tetragonal LaPd2Al2 [I4/mmm, no. 139] by DFT (r2SCAN) -> magnetic moment 0.00 μB per atom
cubic V3Rh [Pm-3n, no. 223] by DFT (r2SCAN) -> magnetic moment 0.00 μB per atom
tetragonal Li5H3(OH)2 [I4/mmm, no. 139] by r2SCAN+D4 -> magnetic moment 0.00 μB per atom
Rb2Li2ZrTe4 [Ibam] by DFT (r2SCAN) -> magnetic moment 0.00 μB per atom
hexagonal Tl4V2O7 [P63mc, no. 186] by r2SCAN+rVV10 -> magnetic moment 0.00 μB per atom
trigonal Rb2HfF6 [P-3m1, no. 164] by DFT (r2SCAN) -> magnetic moment 0.00 μB per atom
monoclinic WO2Cl2 [Cc, no. 9] by r2SCAN+D4 -> magnetic moment 0.00 μB per atom
cubic K4GeSe4 [P-43n, no. 218] by r2SCAN+rVV10 -> magnetic moment 0.00 μB per atom